First-principles data

formula	case	theory	remark	core-level Mo 3d5/2 binding energy (from the Fermi level, calibrated to one measured line) [eV]	core-level Mo 3d5/2 binding-energy shift (relative to the substrate's own line) [eV]	initial-state part of the Mo 3d5/2 shift (relative to the substrate's own line) [eV]	final-state (screening) part of the Mo 3d5/2 shift (relative to the substrate's own line) [eV]
clean (110) surface of molybdenum	surface Mo atom (bonded to 10 Mo, and to F of the adsorbate; 0.1 Å above the adsorbate-free surface's top heavy atom; one of 5 alike) beside intact adsorbed WF6, surface concentration Γ = 0.89 nm⁻²	r2SCAN ΔSCF on r2SCAN+rVV10 geometries	its lab check passed, but had no case like this; partly dissociated, with a bond stretched by over 18%; at best metastable, as a reacted form is lower	227.91	0.01	0.13	-0.12